First-principles data

Task: estimate the GGA-PBEsol result for a free-standing 2D crystal of AsSbS3.
Answer: mean nearest-neighbor separation 2.594 Å, vertical height h between the lowest and highest atoms 6.278 Å, lattice parameter along the a axis 3.721 Å and average As-site bond length (6 nearest neighbors) 2.601 Å

Task: estimate the GGA-PBE result for GeSi13 (R3m) (-2% isotropic strain within the (0001) plane).
Answer: conduction-band effective mass 0.28 m₀

Task: estimate the GGA-PBE result for niobium phosphide (NbP) (P-6m2) ((0001) in-plane biaxial strain of +1.5%, no out-of-plane cell relaxation).
Answer: electronic DOS in a window of about ±0.2 eV centered on the Fermi energy 0.293 states/eV per atom, mean Fermi speed 3.098 10⁵ m/s, E_strained − E_unstrained 7.997 meV atom⁻¹ and mean in-plane stress σ∥ (positive = tensile) 5.214 GPa

Task: estimate the LAK result for Co2PtAl2 (I4/mmm).
Answer: total magnetic moment per atom 0.6 Bohr magnetons per atom